Simulation summary

Crystal; Symmetry; Method; Energy difference ΔE with respect to the Ia-3 phase [meV atom⁻¹]
Y2O3 (yttrium(III) oxide); R-3c; DFT-PBEsol; 50.68
In2O3; Pbcn; DFT-PBE; 49.34